Calculated properties

| Formula | Space group | System | Theory | Remark | Result |
|---|---|---|---|---|---|
| Ca2AuGa | #38 | (010) surface plane, 8.2 Å thick | r²SCAN | - | density of states within about 0.2 eV of the Fermi energy 0.807 states/eV per atom |
| Co2Ni7 | #162 | - | HSE | - | density of states within about 0.2 eV of the Fermi energy 0.235 states/eV per atom; spin polarization near E_F -1.63 %; maximum local spin moment 2.045 μ_B |
| Pt5NiCu4 | #123 | - | HSE12 | - | density of states within about 0.2 eV of the Fermi energy 0.337 states/eV per atom; spin polarization near E_F -8.08 %; maximum local spin moment 1.432 μ_B |
| Ir2Rh7 | P-31m | - | r2SCAN+SOC | - | density of states within about 0.2 eV of the Fermi energy 1.150 states/eV per atom |
| Nb4BSi | #124 | (101) surface plane, 3.8 Å thick | r²SCAN | - | density of states within about 0.2 eV of the Fermi energy 0.718 states/eV per atom |
| NbPdSi | #62 | (010) surface plane, 3.7 Å thick | optB88-vdW | - | density of states within about 0.2 eV of the Fermi energy 0.802 states/eV per atom |
| Fe2Ir | #63 | - | HSE | not the ground state | density of states within about 0.2 eV of the Fermi energy 0.439 states/eV per atom; spin polarization near E_F -42.69 %; maximum local spin moment 3.224 μ_B |
| La4YCu5 | #123 | - | r2SCAN+SOC | - | density of states within about 0.2 eV of the Fermi energy 0.784 states/eV per atom |
| Mg5AgIn4 | #123 | - | HSE | - | density of states within about 0.2 eV of the Fermi energy 0.336 states/eV per atom |
| HfCoAl | #189 | (10-10) surface plane, 17.7 Å thick | r2SCAN+rVV10 | - | density of states within about 0.2 eV of the Fermi energy 0.758 states/eV per atom |
| Fe3Ga2 | - | (10-11) film, around 8 angstroms thick, outermost iron swapped out for copper | r²SCAN | - | density of states within about 0.2 eV of the Fermi energy 0.535 states/eV per atom; spin polarization near E_F -29.89 %; maximum local spin moment 2.593 μ_B |
| TaFeGe | #62 | (010) surface plane, 7.6 Å thick | TM | - | density of states within about 0.2 eV of the Fermi energy 0.696 states/eV per atom; spin polarization near E_F -0.76 %; maximum local spin moment 2.313 μ_B |
| Hf4AlC2Se | #187 | - | HSE | - | density of states within about 0.2 eV of the Fermi energy 0.146 states/eV per atom |
| MnFe7 | #65 | (010) surface plane, 9.8 Å thick | GGA-PBEsol | doubtful | density of states within about 0.2 eV of the Fermi energy 1.101 states/eV per atom; spin polarization near E_F 20.01 %; maximum local spin moment 2.517 μ_B |
| RhAg3Zn4 | P4/mmm | (110) surface, 8.6 Å film | r2SCAN+D3(BJ)-ATM | doubtful | density of states within about 0.2 eV of the Fermi energy 0.408 states/eV per atom |
| Ta8Pd | #139 | (100) surface plane, 9.6 Å thick | GGA-PBEsol | - | density of states within about 0.2 eV of the Fermi energy 1.093 states/eV per atom |
| La2Ni3 | #64 | (110) surface plane, 4.4 Å thick | r²SCAN | - | density of states within about 0.2 eV of the Fermi energy 0.929 states/eV per atom |
| Hf4AlP | I422 | (100) surface, 16.3 Å film | r²SCAN | - | density of states within about 0.2 eV of the Fermi energy 0.465 states/eV per atom |
| TaNb2W3 | #123 | (110) surface plane, 4.5 Å thick | HISS+SOC | - | density of states within about 0.2 eV of the Fermi energy 0.838 states/eV per atom |
| Hf2TaS4Se2 | C2/m | sheet, 1 layer | rVV10 | - | density of states within about 0.2 eV of the Fermi energy 0.364 states/eV per atom |
| V5GaAl2 | I4/mmm | (100) surface, 3.7 Å film | r2SCAN+SOC | - | density of states within about 0.2 eV of the Fermi energy 1.218 states/eV per atom |
| NbVMo2B4 | #38 | (010) surface plane, 4.7 Å thick | r²SCAN | - | density of states within about 0.2 eV of the Fermi energy 0.738 states/eV per atom |
| Zr4C2TeSe | #187 | - | HSE | - | density of states within about 0.2 eV of the Fermi energy 0.179 states/eV per atom |
| Nb2PtGa3 | #194 | (10-10) surface plane, 4.5 Å thick | r²SCAN | - | density of states within about 0.2 eV of the Fermi energy 0.901 states/eV per atom |
| Sc2Pt4AlGe | #38 | - | r2SCAN+SOC | - | density of states within about 0.2 eV of the Fermi energy 0.266 states/eV per atom |
| CuIn | #191 | - | GGA-PBEsol | - | density of states within about 0.2 eV of the Fermi energy 0.335 states/eV per atom |
| Rh5Pt2 | I4/mmm | - | r2SCAN+SOC | - | density of states within about 0.2 eV of the Fermi energy 1.384 states/eV per atom |
| La3CoAl3Si2 | - | (10-10) film, thickness: approx. 12 Å, indexing: ordered cell, substitution: Sc for outermost La | GGA-PBEsol | - | density of states within about 0.2 eV of the Fermi energy 0.579 states/eV per atom |
| ScNiC2 | - | (100) film, around 8 angstroms thick, outermost nickel swapped out for copper | rMS-RPBEl | - | density of states within about 0.2 eV of the Fermi energy 0.480 states/eV per atom; spin polarization near E_F 27.92 %; maximum local spin moment 0.184 μ_B |
| Sc3O | #182 | - | GGA-PBEsol | - | density of states within about 0.2 eV of the Fermi energy 1.413 states/eV per atom; Voigt–Reuss–Hill shear modulus 52.30 GPa; Hill Young's modulus E_H 131.5 GPa; elastic tensor component C11 157.2 GPa; elastic tensor component C12 62.36 GPa; elastic tensor component C13 50.48 GPa |
| Zr4NbPd3 | #123 | - | HSE | - | density of states within about 0.2 eV of the Fermi energy 0.814 states/eV per atom |
| L10 FeNi | #123 | (110) surface plane, 5.2 Å thick | PBEsol+SOC | - | density of states within about 0.2 eV of the Fermi energy 1.066 states/eV per atom; maximum local spin moment 2.921 μ_B; maximum absolute local orbital moment 0.069 μ_B |